Mg on Si's site next to interstitial F in 4H-SiC (space group P63mc) (4H polytype, charge 0, spin 1/2, on the quasi-cubic site of Si, about Cs symmetry, nucleus: F with 1 C at 1.44 Å and 1 Mg at 1.79 Å, part of the defect, 2.38 Å from the atom with the most spin) was studied in HSE06 hybrid DFT, where its Voronoi atomic spin population ρ equals 0.022 electrons, its integrated s spin density inside the atomic PAW sphere equals 0.002 electrons and its atomic p spin population ρ_p (PAW sphere) equals 0.011 electrons.

A Pt-for-Zr substitution in monoclinic ZrO₂ (space group P2₁/c) (charge -1, spin 1/2, about C1 symmetry, nucleus: Zr with 7 O at 1.99 to 2.32 Å, 3.97 Å from the atom with the most spin) was studied in DD-PBE0 on HSE06 geometries (remark: this charge is never the stable one), where its Voronoi atomic spin population ρ equals 0.015 electrons.

An O vacancy complexed with a Sc-for-Hf substitution in o-HfO₂ (space group Pca2₁) (charge +2, spin 1/2, on the O site with 3 Hf at a mean 2.10 Å, about C1 symmetry, nucleus: O with 2 Hf at 2.06 to 2.18 Å and 1 Sc at 2.09 Å, 2.73 Å from the atom with the most spin) was studied in r2SCAN on HSE06 geometries (remark: the electron may be partly the host's own), where its Voronoi atomic spin population ρ equals 0.028 electrons.

Within PBEsol on HSE06 geometries, interstitial H complexed with Ag on a lattice site in Si (charge 0, spin 1, about C3v symmetry, nucleus: Si with 4 Si at 2.34 to 2.36 Å, 3.71 Å from the atom with the most spin, mean of 9 alike) (remark: not fully relaxed) is found to have a Voronoi atomic spin population ρ of 0.029 electrons.

W on Hf's site next to interstitial H in HfZrO4 (space group Pc) (polar orthorhombic phase, Hf and Zr in alternate (001) planes, charge -1, spin 1, about C1 symmetry, nucleus: Hf with 7 O at 2.04 to 2.28 Å, 3.34 Å from the atom with the most spin) was studied in PBEsol on HSE06 geometries, where its Voronoi atomic spin population ρ equals 0.014 electrons.

A S-for-P substitution complexed with an O-for-P substitution in InP (charge +1, spin 1/2, about Cs symmetry, nucleus: P with 4 In at 2.55 to 2.58 Å, 2.58 Å from the atom with the most spin, mean of 2 alike) was studied in PBEsol on HSE06 geometries (remark: this charge is never the stable one), where its Voronoi atomic spin population ρ equals 0.044 electrons.

Within DD-PBE0 on HSE06 geometries, a Fe-for-La substitution in A-type La₂O₃ (charge 0, spin 5/2, about C3v symmetry, nucleus: Fe with 4 O at 1.90 to 1.93 Å, part of the defect and with the most spin) is found to have a Voronoi atomic spin population ρ of 4.168 electrons.

Within DD-PBE0 on HSE06 geometries, an O vacancy complexed with a F-for-O substitution in HfSiO₄ (space group I4₁/amd) (charge -2, spin 1/2, about Cs symmetry, nucleus: Hf with 6 O at 2.09 to 2.33 Å and 1 F at 2.23 Å, 3.4 Å from the atom with the most spin) is found to have a Voronoi atomic spin population ρ of 0.022 electrons.

Cu on a lattice site in Ge (at the measured lattice, charge -1, spin 1, about C3v symmetry, nucleus: Ge with 4 Ge at 2.45 to 2.46 Å, 8.0 Å from the atom with the most spin, mean of 6 alike) was studied in DD-PBE0 on HSE06 geometries (remark: the ground state is unsure; probably depends on the cell's size; sensitive to the k-mesh), where its Voronoi atomic spin population ρ equals 0.016 electrons.

A P vacancy complexed with a Te-for-P substitution in GaP (charge +1, spin 1/2, about C1 symmetry, nucleus: Ga with 2 P at 2.41 to 2.43 Å, 1 Ga at 2.70 Å and 1 Te at 2.89 Å, 3.46 Å from the atom with the most spin) was studied in r2SCAN on HSE06 geometries (remark: this charge is never the stable one), where its Voronoi atomic spin population ρ equals 0.056 electrons.

A Sn-for-As substitution in GaAs (charge 0, spin 1/2, about C1 symmetry, nucleus: As with 4 Ga at 2.45 to 2.48 Å, 3.98 Å from the atom with the most spin) was studied in HSE06 hybrid DFT (remark: probably depends on the cell's size; sensitive to the k-mesh), where its Voronoi atomic spin population ρ equals 0.051 electrons, its integrated s spin density inside the atomic PAW sphere equals 0.001 electrons and its atomic p spin population ρ_p (PAW sphere) equals 0.030 electrons.

Within PBEsol on HSE06 geometries, an In-for-Sn substitution complexed with an Al-for-Sn substitution in rutile SnO₂ (space group P4₂/mnm) (charge -1, spin 1/2, about Cs symmetry, nucleus: Sn with 6 O at 2.06 to 2.10 Å, 3.56 Å from the atom with the most spin) is found to have a Voronoi atomic spin population ρ of -0.001 electrons.